DFT (r2SCAN) predicts that Ge-doped Σ3 (112)[1-10] symmetric tilt grain boundary of fcc Cu (A = 0.63 nm² per solute) (remark: not checked against measurements) has a ΔE<sub>seg</sub>,FS from substitutional bulk Cu, minimum-energy site on either fracture surface, negative if bound of -0.91 eV.